First-principles data

The etch step (*N)2SiF2 + ClF3(g) → (*N)SiF3 + *N(ClF2) (ClF3 breaking the Si-N back bond; once the site has reacted with 1 HF) on amorphous Si3N4 terminated with 4.3 F atoms and 4.3 NH groups per nm² (at the Si that starts bonded to F at 1.58, F at 1.58, N at 1.72 and N at 1.74 Å, whose 1.72 Å bond breaks, 1.16 nm² cell) was studied in r2SCAN+rVV10 (remark: its edge-sharing tetrahedra may be unusually reactive; one patch of a glass that a learned potential made; one site of one small amorphous model; the surface is metastable, as it has a lower form), where its r(Si–F) (newly formed bond, product) equals 1.56 Å and its r(N–Cl) (newly formed bond, product) equals 1.64 Å. The etch step (*GeH)(*Si)2Si(OH) + HF(g) + HF(g) → (*Si)2SiF(OH) + *GeH2 + HF(g) (HF breaking the Si-Ge dimer bond, with a second HF as the proton's relay) on (100)-oriented Si0.5Ge0.5 with every surface dimer passivated as Si–OH and Ge–H, on alternate sides of the dimer row (at the Si that starts bonded to O at 1.66, Si at 2.35, Si at 2.36 and Ge at 2.47 Å, whose 2.47 Å bond breaks, 1.22 nm² cell) was studied in r2SCAN+rVV10 (remark: one random arrangement of the alloy), where its r(Si–F) (newly formed bond, product) equals 1.61 Å and its r(Ge–H) (newly formed bond, product) equals 1.53 Å.